First-principles data

coherent, periodic (001) multilayer of perovskite-phase SrTiO3 and SrHfO3, period of 2 + 2 cation planes, relaxed to zero stress / HSE06 on r2SCAN+rVV10 geometries (remark: not checked against measurements) / formation energy relative to 0.5 perovskite SrTiO3 + 0.5 perovskite SrHfO3: 53.3 meV per formula unit